crystal & symmetry & method & result & experiment \\
\hline
rhombohedral SrSn$_{3}$Br$_{8}$ & R$\bar{3}$m, No. 166 & r2SCAN+rVV10 shifted to the HSE06 gap & static index of refraction (electronic only) 2.16; clamped-ion dielectric permittivity ε(∞) 4.68; refractive index n (λ = 589 nm) 2.28; Δn(λ → ∞) 0.090; optical anisotropy Δn (589 nm) 0.096; Abbe coefficient 13 & - \\
Rb4OIBr & Cmcm & r2SCAN+rVV10 shifted to the HSE06 gap & static index of refraction (electronic only) 1.66; clamped-ion dielectric permittivity ε(∞) 2.76; refractive index n (λ = 589 nm) 1.71; Δn(λ → ∞) 0.030; optical anisotropy Δn (589 nm) 0.053; E$_{onset}$ (direct absorption, α = 1/μm) 2.48 eV & - \\
CaMg6NiO8 & P4/mmm & r2SCAN+U shifted to the HSE06 gap & static index of refraction (electronic only) 1.77; clamped-ion dielectric permittivity ε(∞) 3.14; refractive index n (λ = 589 nm) 1.79; Δn(λ → ∞) 0.028; optical anisotropy Δn (589 nm) 0.033; Abbe coefficient 47 & - \\
monoclinic Hg$_{2}$VF$_{8}$ & C2/m, No. 12 & r2SCAN+U shifted to the HSE06 gap & static index of refraction (electronic only) 1.72; clamped-ion dielectric permittivity ε(∞) 2.95; refractive index n (λ = 589 nm) 1.75; Δn(λ → ∞) 0.117; optical anisotropy Δn (589 nm) 0.128; Abbe coefficient 32 & - \\
rhombohedral BaCdAsI & R$\bar{3}$m, No. 166 & r2SCAN+rVV10 shifted to the HSE06 gap & static index of refraction (electronic only) 2.66; clamped-ion dielectric permittivity ε(∞) 7.08; refractive index n (λ = 589 nm) 2.98; Δn(λ → ∞) 0.175; optical anisotropy Δn (589 nm) 0.169; E$_{onset}$ (direct absorption, α = 1/μm) 1.75 eV & - \\
cubic CsNa$_{3}$Pa$_{4}$O$_{12}$ & Im$\bar{3}$, No. 204 & r2SCAN shifted to the HSE06 gap & static index of refraction (electronic only) 1.96; clamped-ion dielectric permittivity ε(∞) 3.85; refractive index n (λ = 589 nm) 2.00; Abbe coefficient 35; E$_{onset}$ (direct absorption, α = 1/μm) 5.37 eV; computed absorption onset relative to the band gap 0.38 eV & - \\
KCe(CO3)(PO4) & P21 & r2SCAN shifted to the HSE06 gap & static index of refraction (electronic only) 1.81; clamped-ion dielectric permittivity ε(∞) 3.29; refractive index n (λ = 589 nm) 1.91; Δn(λ → ∞) 0.206; optical anisotropy Δn (589 nm) 0.273; Abbe coefficient 9.3 & - \\
triclinic Ca$_{5}$Y$_{3}$Mn$_{3}$Ti$_{5}$O$_{24}$ & P1, No. 1 & r2SCAN+U shifted to the HSE06 gap & static index of refraction (electronic only) 2.26; clamped-ion dielectric permittivity ε(∞) 5.13; refractive index n (λ = 589 nm) 2.66; Δn(λ → ∞) 0.100; optical anisotropy Δn (589 nm) 0.661; E$_{onset}$ (direct absorption, α = 1/μm) 2.06 eV & - \\
monoclinic Sr$_{2}$Cu$_{2}$HfSe$_{5}$ & C2/m, No. 12 & r2SCAN shifted to the HSE06 gap & static index of refraction (electronic only) 2.82; clamped-ion dielectric permittivity ε(∞) 7.96; refractive index n (λ = 589 nm) 3.08; Δn(λ → ∞) 0.265; optical anisotropy Δn (589 nm) 0.525; E$_{onset}$ (direct absorption, α = 1/μm) 1.06 eV & - \\
triclinic Na$_{4}$IrO$_{5}$ & P$\bar{1}$, No. 2 & r2SCAN shifted to the HSE06 gap & static index of refraction (electronic only) 2.20; clamped-ion dielectric permittivity ε(∞) 4.83; refractive index n (λ = 589 nm) 2.59; Δn(λ → ∞) 0.185; optical anisotropy Δn (589 nm) 0.334; E$_{onset}$ (direct absorption, α = 1/μm) 2.26 eV & - \\
rhombohedral Sr$_{4}$P$_{2}$IBr & R$\bar{3}$m, No. 166 & r2SCAN+rVV10 shifted to the HSE06 gap & static index of refraction (electronic only) 2.27; clamped-ion dielectric permittivity ε(∞) 5.17; refractive index n (λ = 589 nm) 2.52; Δn(λ → ∞) 0.006; optical anisotropy Δn (589 nm) 0.063; E$_{onset}$ (direct absorption, α = 1/μm) 2.38 eV & - \\
tetragonal Ra$_{2}$AmTaO$_{6}$ & I4/m, No. 87 & r2SCAN shifted to the HSE06 gap & static index of refraction (electronic only) 2.03; clamped-ion dielectric permittivity ε(∞) 4.11; refractive index n (λ = 589 nm) 2.08; Δn(λ → ∞) 0.002; optical anisotropy Δn (589 nm) 0.006; Abbe coefficient 21 & - \\
Na3Y3TeS8 & R-3m & r2SCAN shifted to the HSE06 gap & static index of refraction (electronic only) 2.51; clamped-ion dielectric permittivity ε(∞) 6.31; refractive index n (λ = 589 nm) 2.81; Δn(λ → ∞) 0.259; optical anisotropy Δn (589 nm) 0.432; E$_{onset}$ (direct absorption, α = 1/μm) 2.65 eV & - \\
NaAgTcF6 & P-31c & r2SCAN shifted to the HSE06 gap & static index of refraction (electronic only) 1.59; clamped-ion dielectric permittivity ε(∞) 2.54; refractive index n (λ = 589 nm) 1.62; Δn(λ → ∞) 0.018; optical anisotropy Δn (589 nm) 0.019; Abbe coefficient 31 & - \\
monoclinic AgCuGaF$_{6}$ & C2/c, No. 15 & r2SCAN shifted to the HSE06 gap & static index of refraction (electronic only) 1.54; clamped-ion dielectric permittivity ε(∞) 2.37; refractive index n (λ = 589 nm) 1.57; Δn(λ → ∞) 0.076; optical anisotropy Δn (589 nm) 0.103; Abbe coefficient 19 & - \\
monoclinic LiTlHgTe$_{2}$ & C2/m, No. 12 & r2SCAN+rVV10 shifted to the HSE06 gap & static index of refraction (electronic only) 3.30; clamped-ion dielectric permittivity ε(∞) 10.9; refractive index n (λ = 589 nm) 3.99; Δn(λ → ∞) 0.656; optical anisotropy Δn (589 nm) 1.038; E$_{onset}$ (direct absorption, α = 1/μm) 1.53 eV & - \\
monoclinic LiMnNpS$_{4}$ & C2/c, No. 15 & r2SCAN shifted to the HSE06 gap & static index of refraction (electronic only) 3.01; clamped-ion dielectric permittivity ε(∞) 9.06; refractive index n (λ = 589 nm) 2.35; Δn(λ → ∞) 0.272; optical anisotropy Δn (589 nm) 0.711; E$_{onset}$ (direct absorption, α = 1/μm) 0.97 eV & - \\
CdI2 & R-3m & r2SCAN shifted to the HSE06 gap+SOC & static index of refraction (electronic only) 2.24; clamped-ion dielectric permittivity ε(∞) 5.00; refractive index n (λ = 589 nm) 2.35; Δn(λ → ∞) 0.032; optical anisotropy Δn (589 nm) 0.035; Abbe coefficient 14 & CdI2 (phase not stated): refractive index 2.7 (at 600 nm), electronic permittivity 4.6 (in the basal plane, infrared reflectivity), size of the birefringence 0.2 (single crystal, at 650 nm, approximate, uniaxial negative) \\
monoclinic La$_{2}$CuPtO$_{6}$ & P2$_{1}$/m, No. 11 & r2SCAN shifted to the HSE06 gap & static index of refraction (electronic only) 2.54; clamped-ion dielectric permittivity ε(∞) 6.45; refractive index n (λ = 589 nm) 2.83; Δn(λ → ∞) 0.133; optical anisotropy Δn (589 nm) 0.285; E$_{onset}$ (direct absorption, α = 1/μm) 2.38 eV & - \\
monoclinic Rb$_{2}$Cu$_{2}$NiF$_{6}$ & C2/m, No. 12 & r2SCAN+U shifted to the HSE06 gap & static index of refraction (electronic only) 1.61; clamped-ion dielectric permittivity ε(∞) 2.60; refractive index n (λ = 589 nm) 1.64; Δn(λ → ∞) 0.120; optical anisotropy Δn (589 nm) 0.145; Abbe coefficient 26 & - \\
RbMgMnTe3 & P21/m & r2SCAN+rVV10 shifted to the HSE06 gap & static index of refraction (electronic only) 3.00; clamped-ion dielectric permittivity ε(∞) 8.98; refractive index n (λ = 589 nm) 2.35; Δn(λ → ∞) 1.149; optical anisotropy Δn (589 nm) 0.342; E$_{onset}$ (direct absorption, α = 1/μm) 0.77 eV & - \\
rhombohedral CdZnSeS & R3m, No. 160 & r2SCAN shifted to the HSE06 gap & static index of refraction (electronic only) 2.41; clamped-ion dielectric permittivity ε(∞) 5.82; refractive index n (λ = 589 nm) 2.59; Δn(λ → ∞) 0.051; optical anisotropy Δn (589 nm) 0.158; E$_{onset}$ (direct absorption, α = 1/μm) 1.69 eV & - \\
tetragonal ZnBe$_{3}$O$_{4}$ & I$\bar{4}$2m, No. 121 & r2SCAN shifted to the HSE06 gap & static index of refraction (electronic only) 1.75; clamped-ion dielectric permittivity ε(∞) 3.06; refractive index n (λ = 589 nm) 1.76; Δn(λ → ∞) 0.003; optical anisotropy Δn (589 nm) 0.004; Abbe coefficient 73 & - \\
orthorhombic germanium(IV) sulfide & Ibam, No. 72 & r2SCAN+rVV10 shifted to the HSE06 gap & static index of refraction (electronic only) 2.20; clamped-ion dielectric permittivity ε(∞) 4.82; refractive index n (λ = 589 nm) 2.28; Δn(λ → ∞) 0.284; optical anisotropy Δn (589 nm) 0.306; Abbe coefficient 20 & GeS2 (amorphous): refractive index 2.1635 (at 532 nm) \\